Calculated properties

BP (space group F-43m), sessile Lomer edge dislocation, Burgers vector 1/2⟨110⟩, line along ⟨110⟩, glide plane (001), core structure: 5/7 ring, dipole array with cores 15 Å apart by r2SCAN (remark: not checked against measurements; the crystal between the cell's cores is strongly sheared) => minimum bond angle at the B core 94 deg, maximum bond angle at the B core 131 deg, minimum relative change in atomic Voronoi volume at the B core, relative to bulk -13.6 %, maximum Voronoi volumetric strain of an atom at the B core, relative to bulk 25.3 %